Computed values

[r²SCAN ΔSCF on r²SCAN+rVV10 geometries] adsorbate-free Co(0001), W atom (bonded to 6 C, and to 2 Co of the surface) of intact adsorbed W(CO)6, adsorbed at an areal density of 1.19/nm² (remark: its lab check passed, but had no case like this; its calibration, in a metal, may not carry over; at best metastable, as a reacted form is lower; less sure for a transition metal in a compound): core-level W 4f7/2 binding energy (from the Fermi level, calibrated to one measured line) = 31.11 eV
[HSE06 ΔSCF on r²SCAN+rVV10 geometries] α-cristobalite SiO2 (101) with silanol number α_OH = 4.9 nm⁻² (single silanols), W atom (bonded to 5 Cl, and to O of the surface) of intact adsorbed WCl5, adsorbed at an areal density of 0.61/nm² (remark: its lab check passed, but had no case like this; its calibration, in a metal, may not carry over; about the mean of a spin-split line; less sure for a transition metal in a compound): core-level W 4f7/2 binding energy (from the vacuum level of the adsorbate-free surface, calibrated to one measured line) = 41.34 eV
[RPBE ΔSCF on r²SCAN+rVV10 geometries] adsorbate-free W(110), surface W atom (bonded to H and 10 W; level with the adsorbate-free surface's top heavy atom; one of 2 alike) beside intact adsorbed Ti(NMe2)4, adsorbed at an areal density of 0.88/nm² (remark: its lab check passed, but had no case like this; at best metastable, as a reacted form is lower): core-level W 4f7/2 binding energy (from the Fermi level, calibrated to one measured line) = 31.12 eV, core-level W 4f7/2 binding-energy shift (relative to the substrate's own line) = -0.27 eV
[PBEsol ΔSCF on r²SCAN+rVV10 geometries] 4H-SiC(0001) with a monolayer of OH (one on each top Si site), W atom (in F5W; bonded to 5 F, and to O of the surface) of the adsorbed product of the step O-H* + WF6 → O-WF5* + HF, adsorbed at an areal density of 1.02/nm² (remark: its lab check passed, but had no case like this; an idealized termination; its calibration, in a metal, may not carry over; the product may have lower forms; less sure, as electrons probably drifted into a level that the hole pulls down; functionals disagree widely; less sure for a transition metal in a compound): core-level W 4f7/2 binding energy (from the vacuum level of the adsorbate-free surface, calibrated to one measured line) = 41.15 eV